DFT-r2SCAN gives HfZr2Ge2 in P4/mbm a mean imaginary relative permittivity ε″ due to interband transitions in the 800–2500 nm range of 28.5, a mean absorption cross section per unit volume of a small sphere in water at wavelengths from 700 to 1350 nm of 6.1 μm² per μm³ and a mean absorption cross section per unit volume of a small sphere in water at wavelengths from 400 to 700 nm of 13.3 μm² per μm³.
r²SCAN+rVV10 predicts that Au4InSb3 in Cmmm has a mean imaginary relative permittivity ε″ due to interband transitions in the 800–2500 nm range of 50.9, a mean absorption cross section per unit volume of a small sphere in water at wavelengths from 700 to 1350 nm of 1.69 μm² per μm³ and a mean absorption cross section per unit volume of a small sphere in water at wavelengths from 400 to 700 nm of 7.3 μm² per μm³.